Ru36Si24N40 with an amorphous structure, liquid-quenched by DFT-PBEsol (remark: some light atoms bonded to each other; its elements have begun to separate, so it may depend on the cell's size; not fully relaxed; a learned potential made the glass) -> smallest distance between two silicon atoms 2.41 Å, d_min(Si–Ru) 2.26 Å, d_min(Si–N) 1.65 Å, smallest distance between two ruthenium atoms 2.37 Å, d_min(Ru–N) 1.78 Å, smallest distance between two nitrogen atoms 1.12 Å